First-principles data

Calculations on the reaction H* + H* → H2(g) (recombinative desorption) with one atom from each of two neighbouring top atoms that aren't dimerised (GeH-H and GeH-H) on H-covered Si(001)-2×1, with its top three layers of Ge (periodic surface cell, 2.36 nm²) with transition-state theory on r2SCAN+rVV10 (remark: this method missed its lab check on barriers; a lower path may exist) yield a lg(k/s⁻¹) at 400 °C of -0.4, a lg(k/s⁻¹) at 600 °C of 3.3, a lg(k/s⁻¹) at 800 °C of 5.6 and a lg(k/s⁻¹) at 1000 °C of 7.2.
With transition-state theory on r2SCAN+rVV10, we obtain for the reaction O-H* + Hf(NEtMe)4 → O-Hf(NEtMe)3* + HNEtMe (first ligand exchange) on OH-terminated amorphous SiO2 (4.1 OH/nm²) (periodic surface cell, 1.45 nm²) (remark: this method missed its lab check on barriers; a barrierless path may exist; a lower path may exist; one patch of a glass that a learned potential made) a base-10 logarithm of the rate constant (s⁻¹) at 100 °C, with the adsorbed state as the initial state of 11.3, a base-10 logarithm of the rate constant (s⁻¹) at 200 °C, with the adsorbed state as the initial state of 11.6, a base-10 logarithm of the rate constant (s⁻¹) at 300 °C, with the adsorbed state as the initial state of 11.8 and a base-10 logarithm of the rate constant (s⁻¹) at 400 °C, with the adsorbed state as the initial state of 11.9.
Calculations on the reaction SiCl2(g) → SiCl2* (addition to dangling bonds; the Si atom bridges the two sites) at the two atoms of one dimer (bare Si and bare Si) on otherwise Cl-covered Si(001)-2×1 (2.36 nm² cell) with transition-state theory on r2SCAN+rVV10 (remark: this method missed its lab check on barriers; a barrierless path may exist; a lower path may exist; the saddle may be that of another motion) yield a base-10 logarithm of the rate constant (s⁻¹) at 400 °C, with the adsorbed state as the initial state of 11.6, a base-10 logarithm of the rate constant (s⁻¹) at 600 °C, with the adsorbed state as the initial state of 11.9, a base-10 logarithm of the rate constant (s⁻¹) at 800 °C, with the adsorbed state as the initial state of 12.1 and a base-10 logarithm of the rate constant (s⁻¹) at 1000 °C, with the adsorbed state as the initial state of 12.2.